{"compound": "LiCoH3", "space_group": "Pm-3m", "system": "no spin", "method": "r²SCAN", "D_calc [g/cm3]": 3.56, "atomization energy per atom [eV/atom]": 2.87, "DOS at the Fermi level [per eV per atom]": 0.23}
{"compound": "HfRe", "space_group": "Pm-3m, No. 221", "method": "r²SCAN", "volume [Å3/atom]": 17.4}
{"compound": "Fe2ClF5", "space_group": "Imm2, No. 44", "method": "r2SCAN+U", "highest magnetic moment on any atom [Bohr magnetons]": 4.03, "magnetization [T]": 0.00, "energy change from FM to the most stable non-FM ordering [meV per magnetic atom]": -136}
{"compound": "CoMnF6", "space_group": "P21/c, No. 14", "method": "r2SCAN+U", "magnetic moment per atom [Bohr magnetons per atom]": 0.75}
{"compound": "Ta3Ni3BP2", "space_group": "P-6, No. 174", "method": "r²SCAN", "volume [Å3/atom]": 12.2}
{"compound": "Li3PS4 (lithium thiophosphate)", "space_group": "Pmn21, No. 31", "method": "DD-r2SCANH", "calculated bandgap energy [eV]": 4.90}
{"compound": "Ni6SnSe2", "space_group": "I4mm, No. 107", "method": "r²SCAN", "remark": "the magnetic order is undecided", "highest magnetic moment on any atom [Bohr magnetons]": 0.18, "magnetization [T]": 0.01, "magnitude of the spin polarisation P at the Fermi energy [%]": 22, "energy change from FM to the most stable non-FM ordering [meV per magnetic atom]": 0.0}
{"compound": "LiRhIn", "space_group": "Pmmm, No. 47", "method": "r²SCAN", "magnetic moment per atom [Bohr magnetons per atom]": 0.00}